Ni solute at a Σ17 [001](410) symmetric tilt GB in fcc Cu, Cu-site substitution at the site of greatest compression, GB area per solute 0.79 nm²; DFT-r2SCAN (remark: this method missed its lab check); E_seg vs. substitutional solute in bulk Cu (E_seg < 0: segregation favored): 0.06 eV